Simulation summary

optB88-vdW//rev-vdW-DF2 gives the reaction Mo(HCl)NCl* → MoNCl* + HCl* on Mo/N-terminated β-Mo2N(001) (remark: this method puts whole depositions too far uphill) a reaction energy at infinite separation of the adsorbed species of -0.16 eV. optB88-vdW//rev-vdW-DF2 predicts that the reaction CH2CH* + O* → C2H2* + OH* on Mo(321) (remark: not checked against measurements) has a reaction energy at infinite separation of the adsorbed species of -0.19 eV. RPBE//rev-vdW-DF2 gives the reaction SiI2N(C(CH3)(NCH(CH3)2))(CH(CH3)2)* → SiIN(C(CH3)(NCH(CH3)2))(CH(CH3)2)* + I* on Ni/Si-terminated NiSi(111) (remark: not checked against measurements; the surface itself rearranges) a reaction energy at infinite separation of the adsorbed species of -0.39 eV. rev-vdW-DF2 gives CH₄_ads → CH₃_ads + H_ads on aluminum-terminated Al₃Ti(110) (remark: not checked against measurements) a reaction energy at infinite separation of the adsorbed species of 0.50 eV.